Calculated properties

[r²SCAN+rVV10] Ta(100) with a Li(100) overlayer, coincidence cell 3: work of separation = 1.69 J m-2, shortest interfacial contact distance = 2.83 Å, work function difference (film minus the substrate) = -0.882 eV
[r²SCAN+rVV10] TiS2(0001) with a rhombohedral Al2O3(0001) overlayer: work of separation = 0.629 J m-2, shortest interfacial contact distance = 2.50 Å, dipole potential step across the interface = -0.684 eV
[r²SCAN+rVV10] cubic CdS(100) with a MgSe(100) overlayer: work of separation = 0.458 J m-2, shortest interfacial contact distance = 2.60 Å, dipole potential step across the interface = -0.176 eV
[r²SCAN+rVV10] Ga(001) with a ZrRh3(110) overlayer: work of separation = 4.35 J m-2, shortest interfacial contact distance = 2.41 Å, work function difference (film minus the substrate) = 0.253 eV
[r²SCAN+rVV10 with HSE06 band edges] Ag(110) on a Ca2SiO4(100) substrate (remark: this method failed a lab check: a barrier's change between two metals on one substrate): ΦBn = 2.94 eV, ΦBp = 2.99 eV
[a dielectric-dependent hybrid+SOC] K0.5Ag0.5Ta0.5Nb0.5O3–SrxPb1−xTiO3 (x = 0.5) heterointerface on a (001) K0.5Ag0.5Ta0.5Nb0.5O3 substrate: VBM of the first layer relative to the second layer = -0.735 eV, calculated energy gap of the first layer = 3.11 eV, calculated energy gap of the second layer = 2.60 eV
[r²SCAN+rVV10] P6/mmm SrPd5(10-10) on P4mm BaTiO3(110): shortest interfacial contact distance = 2.15 Å, dipole potential step across the interface = -0.532 eV
[r²SCAN+rVV10] hexagonal GaN(10-10) with a MoSi2(001) overlayer: shortest interfacial contact distance = 1.80 Å, dipole potential step across the interface = 0.417 eV